Calculated properties

We ran r2SCAN on Pt$_2$ZnCoO$_4$ [P2/m] (remark: doubtful: the average over energy may be far from the value at the Fermi level itself, and can even change the other way) and found that its density of electronic states g(E) within roughly 0.2 eV on either side of the Fermi level is 0.535 states/eV per atom.